First-principles data

| Compound | System | Method | Remark | Surface-normal component of the infrared intensity per cell [km/mol] |
|---|---|---|---|---|
| (101) surface of α-cristobalite SiO$_{2}$ with 4.9 Q³ silanols/nm² | band of the symmetric C-H stretch of CH3 bonded to Si (3 modes per cell) at the reacting site after the step Hf-O-H* + SiMe3(NMe2) → Hf-O-SiMe3* + HNMe2 (earlier: HfCl4 binds at O-H and loses Cl as HCl, then H2O replaces the grafted group's Cl with OH, releasing HCl (three times)), 1.6 nm² cell | rev-vdW-DF2 | not checked against measurements; another conformer than in r2SCAN+rVV10; the product may have lower forms | 4.7 |